Relaxed structures from a DFT study of the reaction C4H11OSi* + H2 → SiMe3(OMe) + H* at a full inhibitor layer of methoxytrimethylsilane (bound by SiMe3(OMe) → SiC4H11O* + ½ H2; 2.5 per nm²) on bare Ru(0001)

They can include metastable forms and reference structures, such as a clean host or a free molecule. Learned potentials proposed many of the starting structures, and made any amorphous part.

A slab (C16H44O4Ru100Si4), relaxed in r2SCAN+rVV10 with the first 50 atoms held:
168
Lattice="13.485 0 0 -6.7425 11.6784 0 0 0 27.5" pbc="T T F"
Ru 0 1.557 6
Ru 2.697 1.557 6
Ru 5.394 1.557 6
Ru 8.091 1.557 6
Ru 10.788 1.557 6
Ru -1.349 3.893 6
Ru 1.348 3.893 6
Ru 4.045 3.893 6
Ru 6.742 3.893 6
Ru 9.439 3.893 6
Ru -2.697 6.229 6
Ru 0 6.229 6
Ru 2.697 6.229 6
Ru 5.394 6.229 6
Ru 8.091 6.229 6
Ru -4.046 8.564 6
Ru -1.349 8.564 6
Ru 1.348 8.564 6
Ru 4.045 8.564 6
Ru 6.742 8.564 6
Ru -5.394 10.9 6
Ru -2.697 10.9 6
Ru 0 10.9 6
Ru 2.697 10.9 6
Ru 5.394 10.9 6
Ru 1.348 0.779 8.126
Ru 4.045 0.779 8.126
Ru 6.742 0.779 8.126
Ru 9.439 0.779 8.126
Ru 12.136 0.779 8.126
Ru 0 3.114 8.126
Ru 2.697 3.114 8.126
Ru 5.394 3.114 8.126
Ru 8.091 3.114 8.126
Ru 10.788 3.114 8.126
Ru -1.349 5.45 8.126
Ru 1.348 5.45 8.126
Ru 4.045 5.45 8.126
Ru 6.742 5.45 8.126
Ru 9.439 5.45 8.126
Ru -2.697 7.786 8.126
Ru 0 7.786 8.126
Ru 2.697 7.786 8.126
Ru 5.394 7.786 8.126
Ru 8.091 7.786 8.126
Ru -4.046 10.121 8.126
Ru -1.349 10.121 8.126
Ru 1.348 10.121 8.126
Ru 4.045 10.121 8.126
Ru 6.742 10.121 8.126
Ru 8.065 1.546 10.21
Ru 5.394 1.559 10.241
Ru 4.045 3.882 10.24
Ru 6.745 3.893 10.246
Ru -2.7 6.229 10.228
Ru -0.01 6.234 10.248
Ru 2.694 6.24 10.239
Ru 8.109 6.227 10.196
Ru -5.386 10.911 10.23
Ru 0.009 10.908 10.23
Ru 5.385 10.906 10.242
Ru 0.003 1.553 10.262
Ru 2.706 1.554 10.268
Ru 10.783 1.555 10.27
Ru -1.355 3.903 10.257
Ru 1.351 3.888 10.258
Ru 9.444 3.894 10.258
Ru 5.412 6.235 10.253
Ru 6.747 8.548 10.251
Ru -4.048 8.554 10.264
Ru -1.35 8.561 10.263
Ru 1.349 8.556 10.256
Ru 4.045 8.566 10.265
Ru -2.694 10.893 10.262
Ru 2.704 10.914 10.261
Ru 4.063 0.733 12.346
Ru 1.368 0.796 12.282
Ru 12.181 0.761 12.338
Ru -0.002 3.111 12.293
Ru 2.669 3.076 12.307
Ru 8.106 3.116 12.326
Ru 10.778 3.16 12.31
Ru -1.31 5.437 12.349
Ru 1.338 5.442 12.286
Ru 6.721 5.419 12.328
Ru 4.054 5.469 12.294
Ru 9.423 5.457 12.283
Ru -2.693 7.756 12.292
Ru 2.698 7.822 12.284
Ru 5.363 7.804 12.346
Ru 8.086 7.809 12.345
Ru -4.028 10.085 12.301
Ru -1.327 10.125 12.277
Ru 1.37 10.104 12.29
Ru 4.016 10.11 12.295
Ru 6.769 10.114 12.272
Ru 6.737 0.762 12.359
Ru -0.005 7.832 12.35
Ru 9.485 0.763 12.507
Ru 5.331 3.159 12.517
C 8.024 1.483 13.763
C 5.489 4.762 13.83
H 8.096 2.661 14.055
C -0.071 5.001 14.084
H 4.449 5.274 14.082
C 7.865 9.099 14.079
H 1.075 5.181 14.161
H 7.156 10.011 14.153
O 12.135 0.554 14.534
O 4.359 0.732 14.547
H -0.166 3.986 14.52
H -4.672 9.499 14.494
O 0.061 7.712 14.62
Si 10.449 0.92 14.655
Si 4.681 2.422 14.664
H 2.207 3.036 14.717
O 5.447 7.851 14.662
H 7.772 1.133 14.77
H 5.93 4.797 14.83
H 3.433 7.517 14.841
H 10.815 3.422 14.88
H -2.906 6.794 15.02
H 1.036 9.482 14.967
H 0.605 0.548 15.103
H 8.036 5.871 15.186
H -0.724 9.544 15.198
Si -0.504 6.296 15.347
H -2.854 10.582 15.317
C -0.338 1.007 15.413
H -0.219 2.094 15.365
C 3.071 3.111 15.397
Si 6.959 8.111 15.372
C 0.172 8.932 15.352
H 2.6 0.122 15.468
C 10.46 2.605 15.525
C 4.315 7.57 15.487
C -3.061 11.637 15.519
H 3.278 10.343 15.583
H 3.182 4.164 15.668
H 9.456 2.884 15.854
H 6.842 3.004 15.859
C -2.275 6.499 15.864
C 7.705 6.527 15.995
H 4.439 6.608 15.998
C 3.15 11.358 15.965
C 5.901 2.519 16.122
H 4.173 8.361 16.227
H 2.098 11.484 16.234
H 2.806 2.558 16.306
H -2.675 5.56 16.258
H 12.914 0.71 16.441
H 11.103 2.578 16.412
H 0.313 8.729 16.418
H 4.042 0.216 16.52
H 6.139 1.516 16.489
H 6.976 5.99 16.611
H 1.611 6.1 16.63
H 8.563 6.749 16.634
H 5.988 10.045 16.583
H -2.356 7.255 16.652
C 0.548 6.026 16.875
C 6.641 9.212 16.857
H 3.742 11.466 16.881
H 5.461 3.078 16.953
H 7.585 9.633 17.216
H 0.375 5.019 17.265
H 0.333 6.728 17.684
H 6.182 8.68 17.694

A slab (C12H34O3Ru100Si3), relaxed in r2SCAN+rVV10 with the first 50 atoms held:
152
Lattice="13.485 0 0 -6.7425 11.6784 0 0 0 27.5" pbc="T T F"
Ru 0 1.557 6
Ru 2.697 1.557 6
Ru 5.394 1.557 6
Ru 8.091 1.557 6
Ru 10.788 1.557 6
Ru -1.349 3.893 6
Ru 1.348 3.893 6
Ru 4.045 3.893 6
Ru 6.742 3.893 6
Ru 9.439 3.893 6
Ru -2.697 6.229 6
Ru 0 6.229 6
Ru 2.697 6.229 6
Ru 5.394 6.229 6
Ru 8.091 6.229 6
Ru -4.046 8.564 6
Ru -1.349 8.564 6
Ru 1.348 8.564 6
Ru 4.045 8.564 6
Ru 6.742 8.564 6
Ru -5.394 10.9 6
Ru -2.697 10.9 6
Ru 0 10.9 6
Ru 2.697 10.9 6
Ru 5.394 10.9 6
Ru 1.348 0.779 8.126
Ru 4.045 0.779 8.126
Ru 6.742 0.779 8.126
Ru 9.439 0.779 8.126
Ru 12.136 0.779 8.126
Ru 0 3.114 8.126
Ru 2.697 3.114 8.126
Ru 5.394 3.114 8.126
Ru 8.091 3.114 8.126
Ru 10.788 3.114 8.126
Ru -1.349 5.45 8.126
Ru 1.348 5.45 8.126
Ru 4.045 5.45 8.126
Ru 6.742 5.45 8.126
Ru 9.439 5.45 8.126
Ru -2.697 7.786 8.126
Ru 0 7.786 8.126
Ru 2.697 7.786 8.126
Ru 5.394 7.786 8.126
Ru 8.091 7.786 8.126
Ru -4.046 10.121 8.126
Ru -1.349 10.121 8.126
Ru 1.348 10.121 8.126
Ru 4.045 10.121 8.126
Ru 6.742 10.121 8.126
Ru 8.066 1.548 10.21
Ru 5.396 1.56 10.238
Ru 4.044 3.882 10.249
Ru 6.744 3.895 10.245
Ru 9.442 3.889 10.246
Ru -2.7 6.229 10.234
Ru -0.01 6.234 10.247
Ru 2.694 6.241 10.245
Ru 5.408 6.228 10.243
Ru 8.103 6.233 10.212
Ru 6.744 8.562 10.244
Ru -5.39 10.903 10.235
Ru -2.697 10.892 10.247
Ru 0.01 10.906 10.234
Ru 5.393 10.9 10.244
Ru 10.783 1.549 10.263
Ru 0.003 1.55 10.263
Ru 2.703 1.558 10.265
Ru -1.356 3.898 10.257
Ru 1.352 3.885 10.26
Ru -4.045 8.566 10.265
Ru -1.344 8.562 10.258
Ru 1.347 8.556 10.262
Ru 4.041 8.564 10.261
Ru 2.696 10.913 10.26
Ru 4.055 0.726 12.334
Ru 12.187 0.739 12.333
Ru 1.364 0.766 12.282
Ru -0.009 3.115 12.302
Ru 2.666 3.077 12.314
Ru 8.1 3.113 12.323
Ru 10.777 3.148 12.305
Ru -1.309 5.42 12.336
Ru 1.337 5.439 12.283
Ru 6.703 5.438 12.341
Ru 9.432 5.433 12.303
Ru 4.061 5.487 12.316
Ru -2.71 7.79 12.309
Ru 2.718 7.819 12.295
Ru 5.398 7.827 12.296
Ru 8.073 7.782 12.32
Ru -4.057 10.1 12.296
Ru -1.339 10.125 12.275
Ru 1.364 10.099 12.295
Ru 4.043 10.084 12.298
Ru 6.762 10.09 12.281
Ru 6.735 0.76 12.358
Ru -0.009 7.819 12.351
Ru 9.477 0.761 12.493
Ru 5.33 3.161 12.519
H 9.417 7 13.366
C 8.024 1.483 13.762
C 5.482 4.769 13.845
H 8.1 2.662 14.054
C -0.085 4.938 14.065
H 4.456 5.293 14.122
H 1.052 5.14 14.16
O 12.074 0.503 14.484
O 4.284 0.696 14.513
H -0.175 3.916 14.499
Si 4.647 2.383 14.648
O -0.034 7.658 14.605
Si 10.404 0.85 14.663
H 2.181 3.058 14.668
H 7.775 1.134 14.769
H 5.956 4.8 14.832
H 10.74 3.34 14.864
H 0.806 9.483 15.023
H -0.972 9.434 15.125
H -3.281 10.596 15.094
H -6.453 11.344 15.242
H 2.414 0.33 15.342
Si -0.555 6.222 15.339
H -2.837 7.168 15.338
C -0.05 8.883 15.342
H 0.176 1.437 15.424
C 3.042 3.107 15.356
C -3.299 11.647 15.398
C 13.099 0.497 15.46
C 10.455 2.523 15.544
H 3.18 4.154 15.631
H 3.318 10.251 15.586
H -2.888 5.462 15.722
H 6.779 2.957 15.892
C -2.324 6.381 15.895
C 3.093 11.261 15.937
H 9.49 2.797 15.978
C 5.852 2.426 16.113
H 2.016 11.322 16.112
H 2.748 2.558 16.258
H 3.819 0.066 16.422
H 6.115 1.407 16.412
H 11.192 2.499 16.355
H 0.025 8.684 16.415
H 12.667 0.363 16.455
H 1.598 6.066 16.563
C 0.544 5.972 16.834
H 3.589 11.414 16.901
H 5.389 2.915 16.975
H -2.372 6.617 16.961
H 0.393 4.964 17.233
H 0.335 6.673 17.646
